Ga<sub>6</sub>AlAsSb<sub>6</sub> in R3m, neutral V<sub>Ga</sub> center (site 6 of 6), 42 atoms per supercell, pure elements as reference / MACE-MPA-0 (machine-learned potential) / energy of formation: 1.66 eV
Sc<sub>2</sub>AsSe in P4/mmm, neutral V<sub>As</sub> center, 32 atoms per supercell, pure elements as reference / DFT (PBEsol) / energy of formation: 3.27 eV
Cd8STe7 in Amm2, neutral Te vacancy (site 1 of 4), 32-atom cell, from the pure elements / DFT (PBEsol) / energy of formation: 2.34 eV
Ti<sub>2</sub>Ru<sub>4</sub>PtAl<sub>3</sub> in R3m, neutral Al<sub>Ti</sub> center (next to 6 Al, 1 Pt and 7 Ru), 30 atoms per supercell, pure elements as reference / hybrid DFT (HSE06) (remark: doubtful: it includes the strain energy of another functional's geometry) / energy of formation: 0.55 eV
Mg<sub>3</sub>PdGa<sub>2</sub>Al<sub>3</sub> in P31m, neutral V<sub>Mg</sub> center, 27 atoms per supercell, pure elements as reference / MACE-MPA-0 (machine-learned potential) / energy of formation: 1.20 eV
Bi<sub>4</sub>Se<sub>2</sub>S in R-3m, neutral Se<sub>Bi</sub> center (6-fold site), 28 atoms per supercell, pure elements as reference / r2SCAN+D3(BJ) / energy of formation: 1.69 eV
ordered In<sub>0.8</sub>Al<sub>0.2</sub>P<sub>0.4</sub>Sb<sub>0.6</sub> in P1, neutral H<sub>i</sub> center, 30 atoms per supercell, pure elements as reference / rev-vdW-DF2 (remark: doubtful: it includes the strain energy of another functional's geometry) / energy of formation: 0.82 eV
Ni<sub>9</sub>Si<sub>2</sub>Sb in P4/mmm, neutral V<sub>Sb</sub> center, 48 atoms per supercell, pure elements as reference / PET-OMat-S (machine-learned potential) / energy of formation: 1.87 eV
Ta<sub>2</sub>MoRh<sub>9</sub> in P4/mmm, neutral Mo<sub>Ta</sub> center, 48 atoms per supercell, pure elements as reference / SevenNet-l3i5 (machine-learned potential) / energy of formation: 1.92 eV
YZrMo4 in F-43m, neutral Mo vacancy, 24-atom cell, from the pure elements / DFT (PBEsol) / energy of formation: 3.13 eV
In<sub>5</sub>GaP<sub>5</sub>Sb in Pmm2, neutral V<sub>In</sub> center (site 5 of 5), 24 atoms per supercell, pure elements as reference / DFT (r2SCAN) / energy of formation: 4.53 eV
Rb<sub>2</sub>MnCl<sub>5</sub>Br in I4mm, neutral V<sub>Mn</sub> center, 36 atoms per supercell, pure elements as reference / DFT (r2SCAN) / energy of formation: 6.34 eV